{"formula": "bare monoclinic ZrO2(001)", "case": "etch step SOCl2(g) → Cl (on 2 Zr) + SOCl (on 1 O and 2 Zr), with the surface's Zr-O parted (SOCl2 breaking its S-Cl bond), 1.07 nm² cell", "xc": "r²SCAN+rVV10", "remark": "not checked against measurements; the surface is metastable, as it has a lower form", "E_ads before reaction (negative = bound) [eV]": -1.38, "ΔE from the separated reactants to the product [eV]": -3.37}